Computed values

## CoNi4Si10 [I4/m]
GFN1-xTB (tight binding) results
volume: 15.0 Å³ per atom

## YLuSi2O7 [C2]
DFT (PBE) results
remark: doubtful
hole mass (harmonic mean over directions): 2.598 m_e